* HfSeTe (100) surface (space group F-43m), t_film = 9.7 Å: MS-PBEl electron affinity 4.83 eV
* Pd2ZrO6 (11-20) surface (space group P-31m), t_film = 10.2 Å: r²SCAN+D3(BJ) electron affinity 6.38 eV
* TiCoSi (space group P21/m), (010) surface, 5.5 Å film: DFT-PBEsol density of states within about 0.2 eV of the Fermi level 1.005 states/eV per atom
* Tl5Cl3Br2 (space group C2/m): DFT-PBEsol mean electron mass 0.30 electron masses